Simulation summary

| formula | space group | system | functional | mean nearest-neighbour distance [angstrom] | separation of the film's two opposite outermost atomic planes [angstrom] | shortest interatomic contact [angstrom] |
|---|---|---|---|---|---|---|
| ordered PbSe<sub>0.6</sub>Te<sub>0.4</sub>(100) surface | C2/m | 6.5 Å slab | DFT (PBE) | 2.921 | 5.563 | 2.722 |